Computed values

When AlHf$_{2}$Nb (Cmcm, No. 63) is calculated with LDA (remark: doubtful: it includes the strain energy of another functional's geometry), the energy of formation is -0.20 eV per atom. We ran PBEsol on LuMnOTe2 (C2/m) and found that its energy of formation is -1.40 eV per atom. When ordered AlSnTe$_{0.5}$Se$_{0.5}$ (P2/m, No. 10) is calculated with rev-vdW-DF2, the energy of formation is -0.27 eV per atom. We ran r2SCAN+D4 on C10H12N2O4 (P-1) (remark: doubtful: it includes the strain energy of another functional's geometry) and found that its energy of formation is -0.42 eV per atom. When AlPd$_{7}$ (P$\bar{1}$, No. 2) is calculated with PET-MAD-S 1.6 (machine-learned potential), the energy of formation is -0.34 eV per atom. We ran BEEF-vdW on ordered Mg$_{0.25}$Zn$_{0.75}$Se$_{0.5}$Te$_{0.5}$ (Cmmm, No. 65) and found that its energy of formation is -0.40 eV per atom. When Al3NAs2 (P-3m1) is calculated with PET-OMAD-S (machine-learned potential), the energy of formation is -0.25 eV per atom. When Au$_{2}$BaMgZn (F222, No. 22) (atomic ordering with F222 symmetry) is calculated with optB88-vdW (remark: doubtful: it includes the strain energy of another functional's geometry), the energy of formation is -0.63 eV per atom. We ran HSE06 on Ge$_{2}$Ni (C2/m, No. 12) (remark: doubtful: it includes the strain energy of another functional's geometry) and found that its energy of formation is -0.08 eV per atom. We ran PBEsol on AgHfMgY (P4mm, No. 99) and found that its energy of formation is -0.06 eV per atom. When Sn2GeZnSe4 (Pm) is calculated with r2SCAN (remark: doubtful: it includes the strain energy of another functional's geometry), the energy of formation is -0.42 eV per atom. We ran HSE06 on B$_{4}$NbTa$_{2}$ (Immm, No. 71) (remark: doubtful: it includes the strain energy of another functional's geometry) and found that its energy of formation is -0.90 eV per atom. When AlAs$_{3}$Ga$_{3}$N (P3m1, No. 156) is calculated with PBEsol, the energy of formation is -0.16 eV per atom. We ran RPA@r2SCAN on InSn$_{2}$ (I4/mmm, No. 139) (remark: doubtful: it includes the strain energy of another functional's geometry) and found that its energy of formation is 0.10 eV per atom. When Hf3Rh4Ni (P4/mmm) is calculated with MS1 (remark: doubtful: it includes the strain energy of another functional's geometry), the energy of formation is -0.75 eV per atom. When BiCu$_{2}$SbSr$_{2}$ (P$\bar{4}$m2, No. 115) is calculated with r2SCAN, the energy of formation is -0.58 eV per atom. When CdBe4S2Se3 (Imm2) is calculated with HSE06, the energy of formation is -0.92 eV per atom. When TaSn3Se8 (P-3m1) is calculated with rev-vdW-DF2, the energy of formation is -0.41 eV per atom. When C$_{2}$Cr$_{2}$Hf$_{3}$N$_{3}$ (R3m, No. 160) is calculated with MACE-MPA-0 (machine-learned potential), the energy of formation is -1.01 eV per atom. We ran r2SCAN on Cd$_{5}$HgS$_{4}$Se$_{2}$ (P3m1, No. 156) and found that its energy of formation is -0.68 eV per atom. When CoEuZn$_{3}$ (Pm$\bar{3}$m, No. 221) is calculated with PBEsol, the energy of formation is -0.10 eV per atom. When MoN$_{2}$Zn (P$\bar{6}$m2, No. 187) is calculated with PBEsol, the energy of formation is -0.10 eV per atom. When Al$_{2}$Co$_{5}$Mo (R$\bar{3}$m, No. 166) is calculated with r2SCAN+rVV10 (remark: doubtful: it includes the strain energy of another functional's geometry), the energy of formation is -0.22 eV per atom. We ran PBEsol on Ta6Pt7 (R-3m) and found that its energy of formation is -0.46 eV per atom.